Within rev-vdW-DF2, a nanosheet of PbSiCSn (space group Pmm2) (1-layer slab) is found to have a ΔHf of 0.44 eV/atom.